According to SevenNet-0 (machine-learned potential), PbGe5 (space group Imm2) (remark: without LO-TO splitting) has an ω_max(Γ) of 213 cm⁻¹.

According to r2SCAN, Y3Ag2 (space group Cmmm) has a density of states N(E) averaged over approximately EF ± 0.2 eV of 0.859 states/eV per atom, a polarization-averaged intraband plasma energy of 2.636 eV and a ρ0λ averaged over transport directions of 22.54 10⁻¹⁶ Ω m².

According to r2SCAN, LaPdGe2Si (space group I4mm) (-1% biaxial strain in the (100) plane) has a minimum optical phonon frequency ω_min at the Γ point (imaginary modes negative) of 93.61 cm⁻¹.

According to r2SCAN, Pt6Ge2S (space group P-62m) has a mass per unit volume of 15.80 g/cm3, a mean nearest-neighbour (NN) spacing of 2.386 Å, a unit cell dimension a of 6.917 Å, a lattice parameter c of 3.420 Å and an average distance from the Pt site to its first coordination shell of 2.841 Å.